Compound  Space group  Functional  Remark  Result
lithium barium plutonium oxide LiBa₄Pu₃O₁₂  C2/m  r2SCAN meta-GGA  -  electron effective mass for density of states calculations 9.0 m_e; CB effective density of states at 300 K 6.7e+20 per cm³; energy separation to the next conduction band of the same spin 0.00 eV; exchange splitting between the conduction band minima of the two spin channels 0.05 eV; hole effective mass 3.2 m_e; hole DOS mass m_dh 2.2 m_e
yttrium plutonium selenide Y₄PuSe₅  Immm  r2SCAN meta-GGA  -  enthalpy of formation -2.01 eV atom⁻¹
AgI3O8  Pnc2  r2SCAN meta-GGA  -  mean Ag Bader volume 20.3 Å³; mean I Bader volume 16.3 Å³; mean O Bader volume 15.7 Å³
platinum chromium tin oxide PtCrSnO₆  P4₂nm  HSE06 hybrid DFT  -  calculated electronic band gap 1.58 eV
RbKTeO3  P-3  r2SCAN meta-GGA  -  average volume per atom 21.3 Å3/atom
thulium iron silicide Tm₃FeSi₃  C2/m  r2SCAN meta-GGA  -  elastic constant C46 3.3 GPa
hafnium manganese germanide HfMn₂Ge₂  I4/mmm  r2SCAN meta-GGA  metallic, and in good metals electrons carry most of the heat  B/G ratio 1.84; longitudinal wave velocity 4.84 km/s; transverse sound velocity 2.72 km/s; mean acoustic wave velocity 3.02 km/s; Debye characteristic temperature 362 K; κ_ph,min 0.92 W m-1 K-1
GeSbTe  Pnna  r²SCAN+rVV10  -  elastic constant C11 53.1 GPa; elastic constant C12 30.6 GPa; elastic constant C13 16.3 GPa; elastic constant C22 54.0 GPa; elastic constant C23 12.3 GPa; elastic constant C33 24.2 GPa
Y4AlN3  P63/mmc  r2SCAN meta-GGA  -  imaginary part of the interband dielectric function at 0.5 eV 8.2; imaginary part of the interband dielectric function at 0.75 eV 11; imaginary part of the interband dielectric function at 1 eV 25; imaginary part of the interband dielectric function at 1.25 eV 18; imaginary part of the interband dielectric function at 1.5 eV 9.5; imaginary part of the interband dielectric function at 2 eV 5.7
magnesium indium fluoride MgInF₃  C2/m  r²SCAN+rVV10  -  calculated min. direct gap 2.78 eV
Y-Zr-Au compound YZrAu₆  Pmm2  r2SCAN meta-GGA  -  average volume per atom 19.0 Å3/atom
BaCeAgSeS₂  Cmcm  r²SCAN+rVV10  -  enthalpy of formation -1.86 eV atom⁻¹